Compound & Space group & Case & Theory & Remark & Result & measured \\
\hline
TaMoC2 & P-6m2 & (11-20) surface, 7.4 Å film & r2SCAN meta-GGA & - & work function 4.19 eV & - \\
cubic ordered AlSb$_{0.75}$As$_{0.25}$ & P-43m & - & DFT (PBE) & - & volume 28.5 Å³/atom & - \\
(010) orthorhombic ordered Hf$_{0.5}$Ti$_{0.5}$O$_2$ surface & P2$_1$2$_1$2 & 5.1 Å thick & rev-vdW-DF2 & doubtful: it includes the strain energy of another functional's geometry & surface energy 1.34 J/m2 & - \\
graphite (C) & P63/mmc & sheet, 2 layers & rVV10 & - & cleavage energy 0.49 J/m2 & - \\
monoclinic ordered Ga$_{1.5}$Al$_{1.5}$Sb$_{1.5}$As$_{0.5}$Bi & Cm & - & r2SCAN+D3(BJ) & doubtful: it includes the strain energy of another functional's geometry & energy of mixing from GaAlSbBi and GaAlSbAs in the R3m structure -2.327 meV/atom & - \\
tetragonal KLaSn$_2$O$_6$ & P4/mmm & - & DFT (PBE) & - & lattice constant a 4.095 Å; lattice constant c 8.260 Å; density 6.132 g/cm³; mean distance to the nearest neighbour 2.209 Å; mean distance from Sn to its 6 nearest neighbours 2.069 Å & - \\
tetragonal HfZr$_2$N$_3$ & I4/mmm & neutral hydrogen interstitial defect, 30-atom host supercell, chemical potentials taken from the elemental phases & MACE-MPA-0 (machine-learned potential) & - & defect formation energy 0.81 eV & - \\
Sb2SSeTe & R3m & neutral Te-on-S antisite, 35-atom cell, from the pure elements & DFT-LDA & - & defect formation energy 0.85 eV & - \\
orthorhombic ordered In$_{0.4}$Ga$_{0.6}$P & Imm2 & - & DFT (PBE) & without LO-TO splitting & top optical phonon 354 cm-1 & - \\
Fe2CoAl & P4/mmm & (110) surface, 7.7 Å film & EAM (force field) & - & surface energy 1.56 J/m2 & - \\
GeBiSbTeSe₃ & - & sheet & HSE06@PBE & doubtful & ionization energy 5.95 eV & - \\
(010) orthorhombic In$_3$P$_2$Sb surface & Imm2 & 12.9 Å thick & HSE06 hybrid DFT & - & ionization energy 4.95 eV & - \\
trigonal NbWSe$_4$ & P-3m1 & substitutional arsenic on the selenium site (site 4 of 4), 1 out of 24 & GFN1-xTB (tight binding) & - & density of states within about 0.4 eV of the Fermi level 0.643 states/eV per atom & - \\
hexagonal Sn$_2$CGe & P6$_3$mc & - & PET-OMat-S (machine-learned potential) & - & lowest optical phonon at the zone centre (negative if imaginary) 29.59 cm⁻¹ & - \\
tetragonal BInP$_2$ & P-4m2 & - & DFT (PBE) & - & calculated gap between filled and empty levels 0.174 eV & - \\
trigonal ordered InSe$_{0.5}$S$_{0.5}$ & P-3m1 & 2D slab, layer count 1 & HSE06@PBE & - & calculated smallest direct gap 2.530 eV & - \\
trigonal ScIn$_2$Al$_3$N$_6$ & P3m1 & substitutional tin on the indium site (site 1 of 2), 1 out of 6 & r2SCAN meta-GGA & doubtful: it includes the strain energy of another functional's geometry & substitution energy 0.72 eV & - \\
Pt2GeSi & Pmn21 & (100) surface, 3.7 Å film & DFT (PBE) & - & work function 4.84 eV & - \\
V3BiSb & R-3m & - & DFT-LDA & - & density of states within about 0.4 eV of the Fermi level 0.937 states/eV per atom; energy of mixing from V3Sb2 and V3Bi2 in the R-3m structure 22.15 meV/atom & - \\
rhombohedral Co$_4$AgPd$_3$ & R-3m & - & WC & - & density of states within about 0.4 eV of the Fermi level 1.168 states/eV per atom; spin polarisation near the Fermi level -74.41 %; largest spin moment on one atom 1.829 μB & - \\
rhombohedral Pt$_3$Sn & R-3m & - & r2SCAN meta-GGA & - & density of states within about 0.4 eV of the Fermi level 0.287 states/eV per atom & - \\
(010) orthorhombic LaAu surface & Cmcm & 17.0 Å thick & DFT (PBEsol) & - & surface energy 0.82 J/m2 & - \\
trigonal ordered W$_{0.5}$Mo$_{0.5}$S$_{1.5}$Se$_{0.5}$ & P3m1 & neutral tungsten antisite on the molybdenum site, 24-atom supercell & PBE0 & - & calculated widest gap near the Fermi level 2.192 eV; calculated gap between filled and empty levels 2.192 eV & - \\
orthorhombic Sc$_4$AlInN$_6$ & Cmmm & neutral nitrogen monovacancy (site 2 of 4), 24-atom host supercell, chemical potentials taken from the elemental phases & AM05 & doubtful: it includes the strain energy of another functional's geometry & defect formation energy 2.03 eV & - \\
tetragonal SrAuSi$_3$ & I4mm & - & TPSS & - & density of states within about 0.4 eV of the Fermi level 0.284 states/eV per atom & - \\
BiSbSTe$_2$ & - & 2D slab & DFT-LDA & - & lattice constant a 4.155 Å; mean distance to the nearest neighbour 2.898 Å; height between the outermost atoms 7.139 Å; mean distance from S to its 3 nearest neighbours 2.728 Å & - \\
monoclinic ordered In$_{0.8}$Ga$_{0.2}$P$_{0.8}$As$_{0.2}$ & Cm & neutral arsenic antisite on the phosphorus site (site 3 of 4), 30-atom supercell & DFT (PBE) & - & mean outward shift of the defect site's first shell of neighbours 0.068 Å; largest shift of a host atom 0.071 Å & - \\
orthorhombic ordered Sn$_{0.5}$Si$_{0.5}$O$_2$ & Cmmm & neutral tin antisite on the silicon site, biaxial ε$_∥$ = +1.5% on (010) ≡ {110}_tet, 24 atoms/cell & mBJ & - & calculated widest gap near the Fermi level 3.674 eV; calculated gap between filled and empty levels 3.674 eV & - \\
(110) zinc-blende Si$_{0.5}$Ge$_{0.5}$ surface & - & slab thickness 9.9 Å, H-passivated & RPBE & - & calculated band gap 1.19 eV & Si0.5Ge0.5 (alloy, amorphous): optical gap 1.43 eV (film, hydrogenated a-Si,Ge:H, about 50 at.% Ge, magnetron sputtered, Tauc plot) \\
(001) orthorhombic manganese phosphide surface & Pnma & 11.7 Å thick & DFT (PBE) & - & net moment 0.85 μB/atom & - \\
CrMo3C2N2 & P-6m2 & (11-20) surface, 4.2 Å film & PET-OMAD-S (machine-learned potential) & - & surface energy 2.88 J/m2 & - \\
cobalt disilicide & - & (111)-oriented slab, slab thickness of about 9 Å & DFT (PBE) & - & density of states within about 0.2 eV of the Fermi level 0.643 states/eV per atom & - \\